When F_O in amorphous In-Ga oxide (In:Ga = 1:1) (at an O site originally bonded to Ga at 1.90 Å, Ga at 1.92 Å, In at 2.24 Å, Fermi level at the conduction band minimum, against ½F2 and ½O2) is calculated with HISS (remark: a learned potential made the glass; not checked against measurements; one site in one model; may include the glass's own relaxation), the charged-state formation energy (q = +1) is -0.61 eV.
When an interstitial O atom close to the interface between SiO2 and 4H-SiC(11-20) (0.0 Å into the amorphous SiO2 from interface 1, bonded to 3 Si at charge +2, bonded to 2 Si at charge -2, Fermi level at the VBM of 4H-SiC, against O2 molecules) is calculated with DFT (r2SCAN) (remark: one site in one model; the defect moves or rebonds away from this site; not checked against measurements), the ΔH_f (q = -1) is 1.86 eV and the ΔH_f (q = -2) is 3.42 eV.
We ran HISS on oxygen interstitial close to the amorphous HfO2/amorphous InGaZnO4 interface (3.2 Å into the amorphous HfO2 from interface 2, bonded to 1 Hf + 1 O at charge +2, bonded to 1 Ga + 2 In + 1 Zn at charge -2, Fermi level at the VBM of amorphous InGaZnO4, against O2 molecules) (remark: one site in one model; the defect moves or rebonds away from this site; not converged with the cell's size; its depth differs with its charge; not checked against measurements) and found that its ΔH_f (q = -2) is 5.41 eV.
We ran rev-vdW-DF2 on CCHCCH(O)CH2CH2CC adsorbed on Ir(100) (remark: this method missed its lab check) and found that its ΔE_f (vs. CH4(g), H2O(g), H2(g)) is 7.01 eV.
When interstitial Si near the interface of Si4O5N2 on Si(001) (1.6 Å into the Si from interface 1, bonded to 1 N + 1 O + 1 Si at charge +2, bonded to 2 Si at charge -1, Fermi level at the VBM of Si, against Si) is calculated with DFT (r2SCAN) (remark: one site in one model; its depth differs with its charge; not checked against measurements), the ΔH_f (q = +2) is 2.78 eV and the ΔH_f (q = -1) is 3.64 eV.
We ran DFT (r2SCAN) on oxygen interstitial close to the amorphous HfO2/amorphous Al2O3 interface (1.5 Å into the amorphous Al2O3 from interface 1, bonded to 2 O at charge +2, bonded to 2 Al + 1 Hf at charge -2, Fermi level at the VBM of amorphous HfO2, against O2 molecules) (remark: one site in one model; not checked against measurements) and found that its ΔH_f (q = +1) is 0.86 eV and its ΔH_f (q = 0) is 0.18 eV.
We ran DFT (r2SCAN) on a near-interface O interstitial at HfO2 on GaN(0001) (3.5 Å into the amorphous HfO2 from interface 1, the Ga face, (0001), of GaN against HfO2, bonded to 3 Hf + 1 O at charge 0, bonded to 4 Hf at charge -2, Fermi level at the VBM of GaN, against O2 molecules) (remark: one site in one model; not converged with the cell's size; not checked against measurements) and found that its ΔH_f (q = -1) is 1.28 eV.
When NH on NH-precovered Rh(211) (precoverage 9.4 nm⁻²) (1.07 nm² cell) is calculated with r²SCAN+rVV10//rev-vdW-DF2 (remark: the same calculation in rev-vdW-DF2 missed its lab check on clean surfaces; the slab's lower magnetic state isn't used), the formation energy referenced to gas-phase NH3 and H2 is 1.10 eV and the coverage-induced change in adsorption energy from the clean surface (positive if weaker) is 1.36 eV.
When atomic H adsorbed on Ru/Si-terminated CsCl-type RuSi(110) precovered with 6.2 P per nm² (0.97 nm² cell) is calculated with r²SCAN+rVV10//rev-vdW-DF2 (remark: the same calculation in rev-vdW-DF2 missed its lab check on clean surfaces), the formation energy with H2(g) as the reference state is -0.10 eV and the coverage-induced change in adsorption energy from the clean surface (positive if weaker) is 0.17 eV.
We ran optB88-vdW//rev-vdW-DF2 on CF2C(O)CHC(CF3)O adsorbed on Al/Cu-terminated η2-CuAl(001) (axes b < c < a) (remark: the same calculation in rev-vdW-DF2 missed its lab check; some starts fell apart, so it may be short-lived) and found that its formation energy referenced to gas-phase H2O, CH4, HF and H2 is 6.21 eV.
When COOH on PF3-precovered Ru(0001) (2.9 PF3/nm²) (1.02 nm² cell) is calculated with rev-vdW-DF2 (remark: this method missed its lab check on clean surfaces), the ΔE_f (vs. H2O(g), CH4(g), H2(g)) is 0.98 eV and the coverage-induced change in adsorption energy from the clean surface (positive if weaker) is -0.03 eV.
We ran r²SCAN+rVV10//rev-vdW-DF2 on adsorbed SiHI2 on NiSi(111) (mixed Ni/Si termination, PF3 precoverage 2.6 nm⁻²) (1.16 nm² cell) (remark: the same calculation in rev-vdW-DF2 missed its lab check on clean surfaces; an adsorbed state may be short-lived) and found that its ΔE_f (vs. HI(g), SiH4(g), H2(g)) is -2.77 eV and its coverage-induced change in adsorption energy from the clean surface (positive if weaker) is 0.17 eV.
When SiH2I adsorbed on the PF3-precovered Si-terminated Mo3Si(110) surface (3.7 PF3/nm²) (1.35 nm² cell) is calculated with rev-vdW-DF2 (remark: this method missed its lab check on clean surfaces), the ΔE_f (vs. SiH4(g), HI(g), H2(g)) is -1.67 eV.
When CHOH on CO-precovered Mo(110) (10.7 CO/nm²) (1.12 nm² cell) is calculated with optB88-vdW//rev-vdW-DF2 (remark: the same calculation in rev-vdW-DF2 missed its lab check on clean surfaces), the ΔE_f (vs. CH4(g), H2O(g), H2(g)) is 1.85 eV.
We ran hybrid DFT (HSE06) on Hf-site In near the a-HfO2/a-InGa3Zn2O8 interface (0.4 Å into the amorphous HfO2 from interface 1, at a site bonded to 6 O, Fermi level at the VBM of amorphous InGa3Zn2O8, against tetragonal In and hcp Hf) (remark: one site in one model; not converged with the cell's size; a hybrid's energy for a metal is a doubtful reference; not checked against measurements) and found that its ΔH_f (q = +1) is 5.47 eV.
We ran RPBE//rev-vdW-DF2 on SiH2I/IrSi(011) (b < a < c setting, Si-terminated) with 7.6 Si/nm² preadsorbed (1.57 nm² cell) (remark: the same calculation in rev-vdW-DF2 missed its lab check on clean surfaces) and found that its ΔE_f (vs. SiH4(g), HI(g), H2(g)) is -0.87 eV.